Calculated properties

crystal & space group & system & method & result & experiment \\
\hline
CdBr$_2$ & - & neutral cadmium vacancy (V$_\text{Cd}$) in a sheet, 36-atom cell & DFT-HSE06 & ionization energy 7.95 eV & - \\
AlN (110) & Fm-3m, #225 & 5.7 Å film & DFT-PBEsol & E$_{vac}$ − E$_{CBM}$ 3.86 eV & AlN (wurtzite, P63mc): electron affinity 1.9 eV (298 K) \\
trigonal In₄TeSeS₂ & P3m1, No. 156 & neutral tellurium vacancy (V_{Te}), 32-atom cell & PBE+D4 & calculated widest gap in the density of states around E$_F$ 0.450 eV; calculated HOMO-LUMO gap 0.450 eV & - \\
PtPd5Si3 & Amm2 & - & WC & D(E) averaged from about 0.4 eV below to about 0.4 eV above E$_F$ 0.215 states/eV per atom & - \\
Fe$_2$PtNi & P2/m, #10 & - & DFT-PBE & lattice parameter a 4.466 Å; b 2.668 Å; c 4.524 Å & - \\
LaNi$_2$P$_2$ & I4/mmm, #139 & platinum incorporated on the nickel sublattice (Pt$_\text{Ni}$), 1 in 10 & DFT-PBE & D(E) averaged from about 0.4 eV below to about 0.4 eV above E$_F$ 0.465 states/eV per atom & - \\
MgZnAl$_4$O$_8$ & F-43m, #216 & neutral oxygen vacancy (V$_\text{O}$) (next to 3 Al and 1 Mg), 28-atom cell & DFT-PBE & mean radial displacement of the defect's first coordination shell (positive outward) -0.047 Å; maximum host-atom displacement 0.181 Å & - \\
Os$_2$P$_2$NCl (010) & Pc, #7 & 5.6 Å film & SevenNet-l3i5+D3(BJ) (machine-learned potential) & surface energy per unit area 0.38 J/m² & - \\
SnGe2O6 & C2 & - & rigid-ion Morse (force field) & elastic Debye temperature θ$_D$ 235.1 K & - \\
Ti$_2$SiGe (100) & Pmn2$_1$, #31 & 7.3 Å film & DFT-PBEsol & vacuum work function 3.98 eV & - \\
Ca3Ag3P2As & P-62m & - & PET-MAD-S 1.6 (machine-learned potential) & formation energy -0.89 eV atom⁻¹ & - \\
CuInSn$_2$O$_6$ & R3, #146 & neutral copper vacancy (V$_\text{Cu}$), 40-atom cell & DFT-PBE & mean radial displacement of the defect's first coordination shell (positive outward) 0.126 Å; maximum host-atom displacement 0.127 Å & - \\